Simulation summary

r2SCAN+rVV10 run on 1T-Te2Zr finished: a = 3.990 Å, c-axis lattice parameter = 6.718 Å [measured: a = 3.95, c = 6.63 Å (octahedral coordination)]